First-principles data

Task: estimate the r2SCAN+rVV10 with HSE06 band edges result for the Se_As defect in monoclinic silicon arsenide (site 4i at 0.04 0 0.32).
Answer: ZPL energy for hole capture by the -1 charge state 0.77 eV, lattice relaxation energy for hole capture by the -1 charge state 0.39 eV, average phonon energy ⟨ħω⟩ for hole trapping at a defect of charge -1 29 meV, classical nonradiative hole-trapping barrier (defect charge -1 before capture) 0.09 eV, E_em (radiative h⁺ capture, initial charge -1) 0.38 eV and FWHM at 300 K of the luminescence from hole capture by a centre of charge -1 0.35 eV

Q: What does DFT-r2SCAN give for the Zn_Sn–F_O complex in rutile tin dioxide in P4_2/mnm?
A: The minimum computed energy of the pair at 3.61 Å relative to the pair at its shortest separation (total charge -1) is 0.77 eV, the minimum computed energy of the pair at 3.81 Å relative to the pair at its shortest separation (total charge -1) is 0.80 eV, the minimum computed energy of the pair at 4.26 Å relative to the pair at its shortest separation (total charge -1) is 0.85 eV, the minimum computed energy of the pair at 4.67 Å relative to the pair at its shortest separation (total charge -1) is 0.68 eV and the minimum computed energy of the pair at 4.83 Å relative to the pair at its shortest separation (total charge -1) is 0.79 eV.

Task: estimate the DFT-r2SCAN result for the (001) surface of CsUO2(SeO3)Cl in P21/c (ending in O over Cs).
Answer: average surface stress (f_xx + f_yy)/2 (positive in tension) 0.1 N/m

Task: estimate the r2SCAN with HSE06 band edges result for the Zr_Ti defect in Zr5Ti7O24 (zirconium titanium oxide) in Pc (site 2a at 0.35 0.08 0.75, in the growth that favours it most) (remark: further charges may be stable).
Answer: formation energy at the VBM for charge state 0 0.31 eV

Q: What does DFT-r2SCAN give for the (310) facet of Sr4CaO5 (strontium calcium oxide) in I4/m (Sr4CaO5 termination above Sr4CaO5)?
A: The height of occupied surface states above the valence-band maximum (VBM) is 0.24 eV, the lowest empty surface level below the bottom of the conduction band is 0.61 eV and the average surface stress (f_xx + f_yy)/2 (positive in tension) is 1.8 N/m.

Task: estimate the r2SCAN with HSE06 band edges result for the Mg_Y defect in YAB (YAB) in R32 (remark: further charges may be stable).
Answer: photoluminescence linewidth at 300 K for recombination of a conduction-band electron with the defect in charge state 0 0.88 eV

Q: What does DFT-r2SCAN give for C on N's site in wurtzite AlN in P63mc (remark: C_N(+4) may not be converged)?
A: The metastable (4+/3+) thermodynamic transition level above the valence band edge is -0.13 eV.

Q: What does DFT-HSE06 give for the (10-12) facet of MgBe2N2 (magnesium beryllium nitride) in P-3m1 (a half layer of Mg termination above Be, from the bulk band edges)?
A: The conduction band minimum below the vacuum level is -1.4 eV.

Task: estimate the r2SCAN+rVV10 with HSE06 band edges result for the Mg_Ga defect in BiIn2GaS6 (bismuth indium gallium sulfide) in P2_1/m (in the growth that favours it most).
Answer: formation energy at the VBM for charge state -1 1.98 eV

Q: What does DFT-r2SCAN give for the (101) facet of HgBeSe2 (mercury beryllium selenide) in I-42d (a half layer of Hg termination above Se, from the bulk band edges)?
A: The conduction band minimum below the vacuum level is 4.5 eV.

Task: estimate the r2SCAN+rVV10 with HSE06 band edges result for the Fe_Ga defect in GaAl3Sb4 (gallium aluminum antimonide) in P-43m.
Answer: number of unpaired electrons in the 0 charge state 5 and number of unpaired electrons in the -1 charge state 4

Task: estimate the r2SCAN+rVV10 result for AgAsSe3F6 in C2/m.
Answer: layer thickness z_max − z_min from atomic coordinates 7.68 Å, repeat distance per layer in the bulk 7.64 Å and nearest atom-pair distance across the interlayer gap 2.76 Å

Q: What does r2SCAN with HSE06 band edges give for tetragonal zircon BiVO4 in I41/amd?
A: The depth of the n-type pinning level below E_C is 0.57 eV.

Q: What does r2SCAN+rVV10 give for tin monosulfide (SnS) in P4/nmm?
A: The Sn–S nearest-neighbor distance is 2.56 Å.

Task: estimate the r2SCAN+rVV10 result for Fe(SO4)2 in C2/m.
Answer: enthalpy of formation -1.3 eV/atom

Task: estimate the DFT-r2SCAN result for a configurationally random alloy of Ti5Se2Te2 in I4/m.
Answer: mixing energy per atom (ΔE_mix) 21.9 meV per atom, ΔH_mix/[x(1 − x)] 0.197 eV per shared site, crystallographic density D_x 5.77 g/cm^3 and V/V_Vegard − 1 0.7 %